First-principles data

Crystal & Space group & System & Theory & Result \\
\hline
BiNiHf & #216 & -1.5% biaxial strain in the (110) plane & mBEEF & density of states within about 0.2 eV of the Fermi level 0.544 states/eV per atom; mean Fermi velocity 5.066 10⁵ m/s; energy relative to the unstrained cell 4.719 meV/atom; mean in-plane stress, positive in tension -2.608 GPa \\
AlPt2Sc3 & #71 & -3% biaxial strain in the (001) plane, other dimensions held & DFT-PBEsol & density of states within about 0.2 eV of the Fermi level 0.614 states/eV per atom; energy relative to the unstrained cell 28.18 meV/atom; mean in-plane stress, positive in tension -8.857 GPa \\
Zr2S & #164 & - & DFT-HSE06 & density of states within about 0.2 eV of the Fermi level 0.271 states/eV per atom; mean Fermi velocity 5.151 10⁵ m/s \\
La2Ni2AsP & P-6m2 & - & DFT-PBEsol & density of states within about 0.2 eV of the Fermi level 0.469 states/eV per atom; shear modulus (Hill average) 50.07 GPa; Young's modulus (Hill average) 130.9 GPa; elastic constant C11 194.7 GPa; elastic constant C12 98.59 GPa; elastic constant C13 74.54 GPa \\
TiW & Amm2 & - & DFT (LDA) & density of states within about 0.2 eV of the Fermi level 1.186 states/eV per atom \\
Mn2FeNi & Pmm2 & at 2 GPa & DFT-PBEsol & density of states within about 0.2 eV of the Fermi level 1.146 states/eV per atom; mean Fermi velocity 2.212 10⁵ m/s \\
HfNb2C3 & #71 & on the lattice of Nb2TiC3 & SOGGA & density of states within about 0.2 eV of the Fermi level 0.285 states/eV per atom \\
YGe3 & #63 & -1% uniaxial strain along [010] & v2-sregTM & density of states within about 0.2 eV of the Fermi level 0.314 states/eV per atom \\